DFT results

G0W0@r2SCAN gives L10 CuAu in P4/mmm a lifetime of electrons at 2 eV by G0W0 of 17.2 fs, an inelastic mean free path of electrons at 2 eV by G0W0 of 26.8 nm, an inelastic mean free path of electrons at 5 eV by G0W0 of 4.6 nm, a lifetime of holes at 2 eV by G0W0 of 15.2 fs and an inelastic mean free path of holes at 2 eV by G0W0 of 3.2 nm. DFT (r2SCAN) predicts that KBa2SrTi2Ta2O12 in P63/mmc has a volume of 13.2 Å³/atom.